First-principles data

Crystal; Symmetry; Theory; Volume [Å³/atom]
MnMg2SbN; P4/mmm; r2SCAN meta-GGA; 16.1
Ru2YbP2; I4/mmm; r2SCAN meta-GGA; 15.6